| compound | space group | case | theory | N(E) within ~0.4 eV of E_F [states/eV per atom] |
|---|---|---|---|---|
| Ni4AlGe | Pmc21 | neutral Ni vacancy (next to 3 Al, 2 Ge and 8 Ni), 24-atom cell | r²SCAN | 0.512 |